DFT results

formula	symmetry	case	functional	result
trigonal AuGa2Sb3As6	P3m1	-	DFT (LDA)	N(E) within ~0.4 eV of EF 0.339 states/eV per atom
MnAl2Ga	P63/mmc	spins up-up-down-down	WC	N(E) within ~0.4 eV of EF 0.733 states/eV per atom; highest spin moment of any atom 1.276 Bohr magnetons
trigonal MoSnPt3Se10	P3m1	-	GFN1-xTB (tight binding)	N(E) within ~0.4 eV of EF 0.562 states/eV per atom
trigonal TiW2CrN4	P3m1	biaxial ε∥ = -2.4%, (0001) plane	DFT (r2SCAN)	N(E) within ~0.4 eV of EF 0.483 states/eV per atom; strain energy per atom 28.58 meV per atom; average in-plane stress (σxx + σyy)/2 (tensile > 0) -20.42 GPa
Ba3Bi2O7	I4/mmm	-	SCAN	N(E) within ~0.4 eV of EF 0.132 states/eV per atom
trigonal Ti2Pt3S3Se7	P3m1	4 GPa	r2SCAN+D3(BJ)	N(E) within ~0.4 eV of EF 0.261 states/eV per atom
rhombohedral Zr3TaNb8	R3m	-	DFT-PBEsol	N(E) within ~0.4 eV of EF 1.421 states/eV per atom
trigonal Ti3Si3CN5	P3m1	-	DFT (r2SCAN)	N(E) within ~0.4 eV of EF 0.263 states/eV per atom
tetragonal MoWB	P4/mbm	-	DFT (r2SCAN)	N(E) within ~0.4 eV of EF 0.548 states/eV per atom; Voigt–Reuss–Hill shear modulus 164.5 GPa; Hill Young's modulus EH 421.9 GPa; C11 545.0 GPa; C12 196.3 GPa; C13 229.8 GPa
triclinic Co2Ni3Pt5Cu6	P1	P1-ordered, unlike-pair fraction 62%	DFT (r2SCAN)	N(E) within ~0.4 eV of EF 0.710 states/eV per atom; electron spin polarization in an energy window around EF -46.23 %; highest spin moment of any atom 2.102 Bohr magnetons; energy relative to the P1 ordering with 59% unlike pairs 4.092 meV per atom
orthorhombic IrIn2	Fddd	under uniaxial strain of -2.25% in the [100] direction	BEEF-vdW	N(E) within ~0.4 eV of EF 0.512 states/eV per atom
orthorhombic Rh5NiAl6	Cmmm	-	r2SCAN+rVV10	N(E) within ~0.4 eV of EF 0.377 states/eV per atom
hexagonal Au2SnBi	P-6m2	P-6m2-ordered, unlike-pair fraction 100%	BEEF-vdW	N(E) within ~0.4 eV of EF 0.437 states/eV per atom; energy relative to the P3m1 ordering -0.246 meV per atom
cubic CaZn7O12	Im-3	in the CaMn7O12 lattice	DFT-PBEsol	N(E) within ~0.4 eV of EF 0.722 states/eV per atom
Zr2Si	Pnma	-	DFT-PBEsol	N(E) within ~0.4 eV of EF 0.999 states/eV per atom; relative energy E_rel (reference: P4/nmm structure) 6.02 meV per atom
Sr4Sc2C	I41/amd	at 3 GPa	DFT-PBEsol	N(E) within ~0.4 eV of EF 1.926 states/eV per atom